Simulation summary

Crystal  Symmetry  Theory  MLIP molecular adsorption energy of H2 (MLIP-relaxed structures) [eV]
L12 Ni3Fe(111) slab  Pm-3m  PET-MAD  -0.85